First-principles data

amorphous SiO₂ bearing 4.1 OH per nm², with adsorbed SiH₃, non-dissociative adsorption, θ = 0.69 nm⁻² by HSE06-D3//r²SCAN+rVV10 (remark: the same calculation in r2SCAN+rVV10 missed its lab check; one small patch, and a learned potential made the glass; the surface is metastable, as it has a lower form) => adsorption energy (negative if bound) -0.43 eV
MeCHO adsorbed on hydroxylated monoclinic HfO2(-111), with 2.3 terminal OH and 2.3 bridging OH per nm², non-dissociative adsorption, θ = 0.76 nm⁻² by RPBE-D3//r²SCAN+rVV10 (remark: not checked against measurements; a bond of the surface opens) => adsorption energy (negative if bound) -0.94 eV
CH₄ at the mono-H-terminated Si(111) surface, one H per topmost Si, non-dissociative adsorption, θ = 0.87 nm⁻² by RPA+rSE@PBEsol//r²SCAN+rVV10 (remark: not checked against measurements) => adsorption energy (negative if bound) -0.08 eV
SiH2(NEt2)2 adsorbed on bare α-Al2O3(0001), non-dissociative adsorption, θ = 0.73 nm⁻² by r²SCAN+rVV10 (remark: not checked against measurements; partly dissociated, with a bond stretched by over 18%) => adsorption energy (negative if bound) -3.35 eV